First-principles data

## a-InGaZnO4 (cooling rate 270 K/ps), O atom (bonded to 1 In, 1 Ga and 1 Zn; 2.73 Å from the defect) at an O vacancy holding one H (charge -1; as H on metal; the missing O was bonded to 1 In, 1 Ga and 2 Zn; nearest metals Zn at 1.8 Å, In at 2.0 Å, Ga at 2.2 Å, Zn at 2.3 Å and In at 3.4 Å)
DFT (r2SCAN) results
remark: not checked against measurements; a learned potential made the glass; it may ionize in a larger cell; metals trap two of the electrons, and in HSE06 such forms are almost never as stable as charge +1; includes a lasting rearrangement of the glass; without the cell's charged background, about 0.2 eV higher per unit of positive charge; with the core hole its sign may differ
ΔEB(O 1s, initial state) with respect to the pristine-film O average: 0.18 eV
defect-induced initial-state shift in the O 1s binding energy of the same atom: -0.18 eV